PBEsol at r²SCAN's lattice run on monoclinic HfO2 (P21/c), Ba on Hf's site next to S on O's site, charge +4, at a 3-fold site of O, C1 symmetry, local vibrational mode: the 3rd highest of 3, mainly a stretch of O-S (remark: its lab check passed, but had no case like this; may lie within the host's longitudinal optical band) finished: harmonic frequency = 800 cm-1
ωB97M-V/SMD//B3LYP-D4 run on Si–Ge bond scission in SiH2(OH)-GeH3, a molecular model of SiGe, via acidic hydrolysis with H3O⁺ in water, adduct-free direct pathway, 1 M etchant, 3 added explicit waters (remark: this method missed its lab check; probably too high, as the hydronium must stay beside the bond; ωB97M-V's barriers for Ge and SiGe are far above those from measured etch rates) finished: free energy of activation ΔG_act (25 °C, max. rise from reactants or any prior minimum) = 129.7 kJ mol⁻¹, log₁₀(k_TST/s⁻¹) per bond (25 °C, [etchant] = 1 M) = -9.9, log10 of the dilute-limit bimolecular TST rate constant per bond in M⁻¹ s⁻¹ at 25 °C = -9.9
r²SCAN+rVV10 run on vacancy-compensated Mg-substituted B1-AlN (dopant cation fraction 12.5%, 4.17% of N sites empty), stress-free, Al42Mg6N46 SQS supercell, one configuration finished: effective coordination number of Al = 5.6, d_mean(Al), bond length = 2.012 angstrom, effective coordination number of Mg = 6.0, d_mean(Mg), bond length = 2.127 angstrom, effective coordination number of N = 5.8, d_mean(N), bond length = 2.023 angstrom
LAK on r²SCAN geometries run on a-InGaZnO (In:Ga:Zn = 3:1:1), O atom (bonded to 4 In; 2.59 Å from the defect) at an O vacancy holding two H (charge 0; as two H on metals; the missing O was bonded to 3 In and 1 Zn; nearest metals In at 2.1 Å, In at 2.1 Å, Zn at 2.3 Å, In at 2.5 Å and Zn at 2.9 Å) (remark: such values missed their lab check; a learned potential made the glass) finished: nuclear quadrupole coupling constant C_Q of ¹⁷O = 2.02 MHz
HSE06 ΔSCF run on HfO2/SiO2 on Si(110), O atom (bonded to 1 H at 1.00 Å, 1 Si at 1.70 Å and 1 Hf at 2.26 Å; bonded to the added H; at the SiO2/HfO2 interface nearest the channel's lower face) at interstitial H (charge +1; 0.2 Å into the amorphous SiO2 from the SiO2/HfO2 interface nearest the channel's lower face) in a stack (remark: atoms' shifts narrowly missed their lab check; one small model of the interface) finished: ΔBE (O 1s, same atom, with defect minus without) = 2.00 eV
harmonic transition-state theory on r²SCAN+rVV10//rev-vdW-DF2 run on the reaction Ni(acac)2* + H* → Ni(acac)* + Hacac* on Ni/Si-terminated NiSi(111) precovered with 2.6 H per nm², 1.54 nm² cell, Hacac: acetylacetone (enol), acac: acetylacetonate (remark: the same calculation in rev-vdW-DF2 missed its lab check on clean surfaces' barriers; the layer rearranges into a higher form than its reference, and a lower one may exist; the barrier may be far too high, as the path may not begin at the reactant's lowest pose; only an estimate, as no saddle converged; may be too fast, as any rise to the separated fragments isn't counted) finished: log10(k_f/s⁻¹) at 200 °C, per site at unit coverages = -6.4, log10(k_f/s⁻¹) at 300 °C, per site at unit coverages = -3.2, log10(k_f/s⁻¹) at 400 °C, per site at unit coverages = -1.0
transition-state theory on ωB97M-V//r²SCAN+rVV10 with a CCSD(T) cluster correction run on α-cristobalite SiO2(101) with single silanols (one OH per surface Si) at 4.9 per nm², reaction O-Sb(OEt)2* + H2O + H2O → O-Sb(OH)(OEt)* + EtOH + H2O (co-reactant's ligand exchange; following O-H* + Sb(OEt)3 → O-Sb(OEt)2* + EtOH; the grafted Sb is bonded to one O of the surface), 1.63 nm² simulation cell (remark: r2SCAN+rVV10 missed its lab check on barriers; the products lie above the transition state) finished: lg(k/s⁻¹), adsorbed state → TS, at 100 °C = 0.1, lg(k/s⁻¹), adsorbed state → TS, at 200 °C = 2.6, lg(k/s⁻¹), adsorbed state → TS, at 300 °C = 4.1, lg(k/s⁻¹), adsorbed state → TS, at 400 °C = 5.3
TASK run on Ge vacancy near the Ge/Si(001) interface with the Ge pseudomorphic, 8.0 Å into the Ge from interface 1, at a site bonded to 4 Ge (remark: one site in one model; one charge is only metastable; the same calculation in HSE06 missed its lab check) finished: 0/-1 trap level above the germanium valence band edge = -0.02 eV
DD-PBE0 on HSE06 geometries run on hexagonal La2O3 (P-3m1), zirconium-on-lanthanum substitution complexed with a hafnium-on-lanthanum substitution, charge +1, spin 1/2, about Cs symmetry, nucleus: La with 7 O at 2.38 to 2.89 Å, 3.49 Å from the atom with the most spin, mean of 2 alike (remark: this charge is never the stable one; the isotropic part lacks core polarization) finished: ¹³⁹La isotropic hyperfine coupling constant = 20.6 MHz, anisotropic ¹³⁹La hyperfine coupling constant b (A∥ = a + 2b) = 6.06 MHz
rev-vdW-DF2 on r²SCAN+rVV10 geometries run on WO3 with an amorphous structure, reaction W-O + HBr → W-Br + H-O of one molecule with one W-O bond, lowest obtained in a survey of bonds of the same type (remark: the same calculation in r2SCAN+rVV10 missed its lab check on reaction energies; a learned potential made the glass; its cells are open ones, with large voids; the search is unsure in glasses with a metal) finished: energy of reaction from the separated gas molecule and glass, negative when energetically favored = -1.19 eV
ωB97M-V with measured sublimation enthalpies run on the reaction NiCp2(g) + 5 N2H4(g) → Ni(s) + 10 HCN(g) + 10 H2(g) (remark: this method missed its lab check) finished: enthalpy change of the reaction at 298 K = 6.58 eV
RPBE//r²SCAN+rVV10 run on bare (110) surface of In0.5Ga0.5As, etch step CH3F(g) → CH3 (on 1 As) + F (on 1 Ga) (CH3F breaking its C-F bond), lateral cell size: 1.46 nm² (remark: not checked against measurements; the alloy is an ordered stand-in) finished: E_act (adsorbed reactants → TS) = 0.91 eV, transition-state energy minus the sum of the isolated reactant energies = 0.91 eV, reverse barrier = 1.83 eV